Computed values

Na3PuCl8 (space group P2) | HSE06 | calculated minimum direct band gap: 2.46 eV
C22H40N10O8 (space group P-1) | HSE06 | calculated minimum direct band gap: 4.91 eV | calculated E_g^SOC: 4.91 eV
C22H28Br2N4O2PdS2 (space group P-1) | r2SCAN+rVV10 | calculated minimum direct band gap: 2.21 eV
Rb3CuS2 (space group R-3c) | HSE06 | calculated minimum direct band gap: 3.12 eV | calculated E_g^SOC: 3.08 eV
RbAgLaCl5 (space group C2/c) | HSE06 | calculated minimum direct band gap: 4.97 eV | calculated E_g^SOC: 4.95 eV | calculated smallest direct gap including spin–orbit coupling (SOC): 4.95 eV
CoF3 (space group C222) | HSE06 | calculated minimum direct band gap: 3.89 eV
K3Na2TeO6 (space group C2/m) | HSE06 | calculated minimum direct band gap: 0.72 eV
CsRbTeSe (space group P3m1) | HSE06 | calculated minimum direct band gap: 1.93 eV | calculated E_g^SOC: 1.28 eV | calculated smallest direct gap including spin–orbit coupling (SOC): 1.75 eV
Ba2InF7 (space group P2_1/c) | HSE06 | calculated minimum direct band gap: 7.52 eV | calculated E_g^SOC: 7.50 eV
CsK2TcBr8 (space group P2/m) | r2SCAN+rVV10 | calculated minimum direct band gap: 0.21 eV
Cs5TaS4Br2 (space group Amm2) | HSE06 | calculated minimum direct band gap: 4.06 eV | calculated E_g^SOC: 3.97 eV | calculated smallest direct gap including spin–orbit coupling (SOC): 4.05 eV
LaO(OH) (space group P21/m) | HSE06 | calculated minimum direct band gap: 5.62 eV | calculated E_g^SOC: 5.43 eV